LaMgBi₂ [P4/nmm] by r2SCAN+rVV10, with independent particles → film extinction coefficient at 248 nm 2.68, n_film(248 nm) 1.38
K₂MnTe₂ [Ibam] by r2SCAN with the gap of HSE06, with independent particles → film extinction coefficient at 248 nm 0.98, n_film(248 nm) 2.41